ordered InP0.2As0.6Sb0.2 [C2, monoclinic], Si-for-As substitution (site 2 of 3), 1 of 9 replaced by DFT (LDA) (remark: doubtful: it includes the strain energy of another functional's geometry) => ΔE_sub 1.43 eV
Al2Ru [I4/mmm, tetragonal], As-for-Ru substitution, 1 of 9 replaced by hybrid DFT (HSE06) (remark: doubtful: it includes the strain energy of another functional's geometry) => ΔE_sub 5.09 eV
γ′-Co3Ta, Ga-for-Ta substitution, 1 of 8 replaced by DFT (r2SCAN) => ΔE_sub 1.10 eV
cesium octafluororhenate(VII) (CsReF8) [P4/nmm, tetragonal], K-for-Cs substitution, 1 of 4 replaced by DFT (r2SCAN) => ΔE_sub 0.36 eV
ordered Sn0.5Ge0.5Se2 [P1, triclinic], Sb-for-Se substitution (site 3 of 4), 1 of 24 replaced by DFT (r2SCAN) (remark: doubtful) => ΔE_sub 1.43 eV
stannite Cu2HgSnSe4 [I-42m], Ti substituting for Cu, 1 in 8 by hybrid DFT (HSE06) (remark: doubtful: it includes the strain energy of another functional's geometry) => ΔE_sub 0.21 eV
In3AlP3As [R3m], Ge substituting for As (next to 4 In), 1 in 6 by DFT-PBEsol => ΔE_sub 1.12 eV
Cu3V2O8 [P21/c], Ta substituting for V, 1 in 4 by DFT (r2SCAN) (remark: not the ground state) => ΔE_sub -1.04 eV
AgAuBa2Sb2 [P-6m2, hexagonal], Ge-for-Sb substitution (next to 3 Ag), 1 of 8 replaced by optB88-vdW => ΔE_sub 1.12 eV
HfP2S6 [Fdd2, orthorhombic], Sn-for-P substitution, 1 of 8 replaced by r2SCAN+D3(BJ)-ATM => ΔE_sub 1.75 eV
GaB2P2Sb [P3m1], Ge substituting for P (next to 3 B and 1 Ga), 1 in 8 by PET-OMat-S (machine-learned potential) => ΔE_sub 0.26 eV
ZnSiO3 [Ibam], Sn substituting for Si, 1 in 8 by DFT-PBEsol => ΔE_sub 4.82 eV
Ga2Mg [I4/mmm, tetragonal], Al-for-Mg substitution, 1 of 9 replaced by r2SCAN-L (remark: doubtful: it includes the strain energy of another functional's geometry) => ΔE_sub 0.39 eV
Sc4In3N7 [Imm2], As substituting for N (site 3 of 7), 1 in 14 by DFT-PBEsol => ΔE_sub 3.51 eV
CuGeTi [I4/mmm, tetragonal], Ga-for-Ge substitution, 1 of 18 replaced by DFT (r2SCAN) => ΔE_sub 0.48 eV
HfMoPt4Si6 [Pm, monoclinic], Al-for-Si substitution (next to 2 Hf, 2 Mo and 2 Pt), 1 of 12 replaced by rev-vdW-DF2 (remark: doubtful: it includes the strain energy of another functional's geometry) => ΔE_sub 0.48 eV